crystal	space group	system	theory	result
C6H10S6	C2	at 6 GPa	GW (G0W0@HSE06)	calculated minimum vertical band gap 3.400 eV
trigonal NiPtO4	P-3m1	-3% uniaxial strain along [0001]	HSE	calculated minimum vertical band gap 1.571 eV; hole conductivity effective mass (directional harmonic mean) 2.008 m0